First-principles data

compound  symmetry  theory  mean Bader basin volume (Bi) [Å³]  mean Bader basin volume (Mg) [Å³]  mean Bader basin volume (Mn) [Å³]  mean Bader basin volume (O) [Å³]
Bi2MgMnO6  R3  r²SCAN+U  17.3  4.5  6.6  12.3